Calculated properties

C_Si near the 4H-SiC(11̄00)/SiO₂ interface, d = 0.3 Å into 4H-SiC (interface 2), bonds to 3 C + 1 O
functional: HSE06
remark: one site in one model
net spin polarization N↑ − N↓ in charge state +1: 1 μ_B
shortest bond length of the C atom, to O, charge state +1: 1.319 Å
q_IAO(C), charge state +1: 0.40 e
largest atomic Hirshfeld spin population, on C, charge state +1: 0.59 μ_B

Cl on N's site beside a vacancy of N in free-standing monolayer h-BN
functional: HSE06
remark: such sites, shapes and spins missed their lab check
spin magnetic moment per supercell, charge state +2: 1 μ_B
nearest-neighbour Cl–B distance in charge state +2: 1.88 Å
Bader charge of the Cl atom in charge state +2: -0.68 e
spin magnetic moment per supercell, charge state +1: 0.0 μ_B
nearest-neighbour Cl–B distance in charge state +1: 1.76 Å
Bader charge of the Cl atom in charge state +1: -0.71 e

C on O's site with added H near the interface of amorphous HfO2 on amorphous In3GaZn2O8, 0.5 Å into the amorphous In3GaZn2O8 from interface 1
functional: HSE06
remark: one site in one model; the passivant doesn't stay bonded at the defect
net spin polarization N↑ − N↓ in charge state +5: 0.00 μ_B

oxygen interstitial near the heterointerface of an amorphous HfO₂ film on amorphous InGaZnO₄, position 3.8 Å into a-HfO₂ from interface 1, 3 Hf nearest neighbours at charge +2, 1 Ga + 2 Hf + 1 In nearest neighbours at charge -2
functional: HSE06
remark: one site in one model; the defect moves or rebonds away from this site
net spin polarization N↑ − N↓ in charge state +1: 1 μ_B
shortest bond length of the O atom, to Hf, charge state +1: 2.034 Å
q_IAO(O), charge state +1: -0.78 e
largest atomic Hirshfeld spin population, on O, charge state +1: 0.82 μ_B

C on O's site with added H near the interface of amorphous SiO2 on amorphous InGaZnO4, 1.2 Å into the amorphous SiO2 from interface 1
functional: HSE06
remark: one site in one model; the passivant doesn't stay bonded at the defect
net spin polarization N↑ − N↓ in charge state +7: 0.00 μ_B

O vacancy with added Cl near the amorphous HfO₂/amorphous Al₂O₃ interface, in the amorphous Al₂O₃, 0.1 Å away from interface 1
functional: HSE06
remark: one site in one model; the passivant doesn't stay bonded at the defect; its depth differs with its charge
net spin polarization N↑ − N↓ in charge state +3: 0.00 μ_B
shortest bond length of the Cl atom, to O, charge state +3: 1.732 Å
q_IAO(Cl), charge state +3: 0.33 e

interstitial H near the interface of pseudomorphic In0.5Ga0.5P on GaAs(001), 4.2 Å into the GaAs from interface 1, bonded to 1 As + 1 Ga at charge +1, bonded to 1 Ga at charge -1
functional: HSE06
remark: one site in one model
net spin polarization N↑ − N↓ in charge state 0: 1 μ_B
shortest bond length of the H atom, to Ga, charge state 0: 1.675 Å
q_IAO(H), charge state 0: -0.07 e
largest atomic Hirshfeld spin population, on As, charge state 0: 0.33 μ_B

O_i near the HfO₂/SiO₂/Si₀.₅Ge₀.₅(001) interface (Si₀.₅Ge₀.₅ strained to Si), in amorphous SiO₂, 0.8 Å from interface 1, where the upper (001) face of Si₀.₅Ge₀.₅ meets SiO₂, in charge state 0 bonded to 2 Si, in charge state -2 to 2 Si
functional: HSE06
remark: one site in one model; its rebonding leaves an atom further out short of a bond
net spin polarization N↑ − N↓ in charge state 0: 0.00 μ_B
shortest bond length of the O atom, to Si, charge state 0: 1.638 Å
q_IAO(O), charge state 0: -0.92 e